glassy InGaZnO4, O atom (neighbours Zn at 1.99 Å (which has 4 O), In at 2.01 Å (5 O), In at 2.18 Å (6 O); 3.32 Å from the defect) at an O vacancy (charge 0; the missing O was bonded to 1 In and 3 Zn; nearest metals Zn at 1.6 Å, In at 1.7 Å, Zn at 1.8 Å, Zn at 2.8 Å and Zn at 3.3 Å), convolved with a 1 eV broadening function, energies calibrated on the observed peak of ZnO
functional: r2SCAN with a full core hole
remark: such values missed their lab check; a learned potential made the glass; includes a lasting rearrangement of the glass
photon energy at which the O K-edge absorption cross section first reaches 0.25 Mb: 530.93 eV
O K-edge XAS centroid (528–548 eV): 538.34 eV
location of the 1st of 4 maxima in the O K-edge absorption cross-section: 532.7 eV
O K-edge photoabsorption peak location (no. 2 of 4): 535.2 eV
E_peak (O K-edge absorption, peak 3 of 4): 537.3 eV
O K-edge NEXAFS peak position (4th of 4): 539.4 eV